Simulation summary

HISS run on ordered In₀.₅Ga₀.₅As (space group R3m) finished: average volume per atom = 25.1 Å³ per atom
MS-PBEl run on MgInGa₄O₈ (space group F4̄3m) finished: average volume per atom = 11.5 Å³ per atom